Simulation summary

Langmuir–Hinshelwood step from Ru(acac)3* and O* to Ru(CH3C(O)CHC(CH2)O)(acac)2* and OH* on Ru(10-11), acac: acetylacetonate by harmonic transition-state theory on RPBE//rev-vdW-DF2 (remark: close to its periodic image, so may depend on the cell's size; the barrier may be too low, as DFT didn't follow the whole path) => log10 of the forward rate constant in s⁻¹ (200 °C, per site at unit coverages) 4.0, log10 of the forward rate constant in s⁻¹ (300 °C, per site at unit coverages) 5.5, log10 of the forward rate constant in s⁻¹ (400 °C, per site at unit coverages) 6.6, log10 of the backward rate constant in s⁻¹ (300 °C, per site at unit coverages) 5.4
the reaction MoF5* → MoF4* + F* on Mo(110) precovered with 23.2 B per nm², 1.12 nm² cell by harmonic transition-state theory on optB88-vdW//rev-vdW-DF2 (remark: the same calculation in rev-vdW-DF2 missed its lab check on clean surfaces' barriers; a ligand has nearly left the adsorbed molecule; the saddle has no imaginary mode on a rigid slab) => log10 of the forward rate constant in s⁻¹ (200 °C) 12.7, log10 of the forward rate constant in s⁻¹ (300 °C) 12.8, log10 of the forward rate constant in s⁻¹ (400 °C) 12.8
H abstraction from adsorbed 1,3-CHD by the Rh(211) surface to form cyclo[CH2CHCHCHCHCH]* and H*, chd: 1,3-cyclohexadiene by harmonic transition-state theory on r2SCAN+rVV10//rev-vdW-DF2 (remark: the same calculation in rev-vdW-DF2 missed its lab check on barriers; the slab's lower magnetic state isn't used) => log10 of the forward rate constant in s⁻¹ (200 °C) 9.8, log10 of the forward rate constant in s⁻¹ (300 °C) 10.3, log10 of the forward rate constant in s⁻¹ (400 °C) 10.6, log10 of the backward rate constant in s⁻¹ (300 °C, per site at unit coverages) 5.9, log10 of the reaction probability per collision from the gas (300 °C) 0.0
surface step Ir(CH3C(O)CC(CH3)O)(CO)2* → Ir(CO)2* + CH3C(O)CC(CH3)O* on the Ir(111) surface by harmonic transition-state theory on RPBE//rev-vdW-DF2 => log10 of the forward rate constant in s⁻¹ (200 °C) 11.5, log10 of the forward rate constant in s⁻¹ (300 °C) 11.9, log10 of the forward rate constant in s⁻¹ (400 °C) 12.2, log10 of the backward rate constant in s⁻¹ (300 °C, per site at unit coverages) 7.8